- zinc-blende AlSb, Si-for-Al substitution, charge -1, Si relaxed off the site, like an interstitial beside a vacancy: DFT-PBEsol (remark: from a small supercell, whose images affect the defect strongly) Si–Sb distance (4th nearest Sb among the neighbors of Si and of its original site) 4.03 Å, stretching constant k(Si–Sb) for the 4th nearest Sb among atoms neighboring Si or its starting site 0.2 eV/Å²